Calculated properties

GGA-PBEsol gives cubic LiTaRuPb in F-43m a lowest optical-branch frequency at the BZ center (negative for an imaginary mode) of 133.6 cm-1, an orientationally averaged electronic relative permittivity εr,∞ of 23.94, a directionally averaged lattice thermal conductivity κL at 300 K of 8.222 W m-1 K-1, a κl,avg (300 K, no isotope scattering) of 8.264 W m-1 K-1, a mean long-wavelength refractive index of 4.893 and a birefringence Δn (ne − no) of 0.000.

GAM predicts that tetragonal Ba3PtO4 in I4/mmm has a mean atomic volume of 19.3 Å^3/atom.

AM05 gives Li3Ag3Sb2O8 in R3 (remark: doubtful: the cell and its end members may not have kept one structure) an excess enthalpy over a mechanical mixture of P-43n Ag3SbO4 and P-43n Li3SbO4 of 22.74 meV atom⁻¹.

GW (G₀W₀@HSE06) predicts that monoclinic CaClI in C2/m (-3% uniaxial strain parallel to [001]) has a theoretical min. direct gap of 6.883 eV.